DFT (LDA) predicts that Sr3CoO6 (C2/m) (remark: doubtful: it includes the strain energy of another functional's geometry) has a ΔEf of -2.4 eV/atom.